Simulation summary

According to r2SCAN meta-GGA, BAs (F-43m) (in compression along [100], other stresses relaxed) has a strain perpendicular to both the compression axis and [010] at 0.8% axial shortening of 0.2 %, a strain perpendicular to both the compression axis and [010] at 2% axial shortening of 0.4 %, a strain perpendicular to both the compression axis and [010] at 4% axial shortening of 0.9 %, a strain perpendicular to both the compression axis and [010] at 6% axial shortening of 1.4 %, a strain perpendicular to both the compression axis and [010] at 8% axial shortening of 2.0 % and a strain perpendicular to both the compression axis and [010] at 10% axial shortening of 2.6 %. According to r2SCAN meta-GGA, CdSe (P63mc, No. 186) (WZ, [10-10] tension, other σij = 0) has a [-12-10] lateral strain at a longitudinal tensile strain of 22.5% of -3.9 %.